Computed values

| formula | symmetry | case | theory | remark | greatest island width divided by narrowest island width | fraction of the island perimeter made up of steps along [010] [%] | fraction of the island perimeter made up of steps along [011] [%] |
|---|---|---|---|---|---|---|---|
| titanium nitride | No. 225 | large two-dimensional adatom island on the (100) face, unreconstructed, Wulff construction at 0 K using steps along [010] and [011] | r2SCAN+rVV10 on rescaled PBEsol geometries | this method missed its lab check | 1.16 | 68 | 32 |